When In at the Si position in ilmenite-type zinc metasilicate (1/8 substitution) is calculated with LDA (remark: doubtful: the moment doesn't fit the electron count, so bands are partly filled on this k-mesh), the net spin moment of the cell is 0.663 μB and the largest spin moment on one atom is 0.042 μB.
When the (311) RhIn₂ surface in Fm-3m (thickness t = 11.4 Å) is calculated with mBEEF (remark: doubtful), the density of states within about 0.2 eV of the Fermi level is 0.542 states/eV per atom.